LaCoGe2 (space group Cmcm) was studied in HISS, where its mean density of states in a window of roughly ±0.2 eV centred on EF equals 0.359 states/eV per atom.